DFT results

Crystal	Case	Method	Remark	Gain of s electrons in the atom's sphere (relative to the same atom without the defect)
amorphous InGaZnO4	Zn atom (with a share of the trapped electrons; neighbours O at 2.10, 2.12, 2.15 and 2.20 Å; nearest metal In at 2.86 Å; 2.15 Å from the defect) at an O vacancy holding one H (charge -1; as H on metal; the missing O was bonded to 1 In, 1 Ga and 1 Zn; nearest metals In at 1.9 Å, Ga at 2.1 Å, Zn at 2.1 Å, Ga at 2.8 Å and Ga at 3.2 Å)	r2SCAN meta-GGA	a learned potential made the glass; it may ionize in a larger cell; metals trap two of the electrons, and in HSE06 such forms are almost never as stable as charge +1	0.06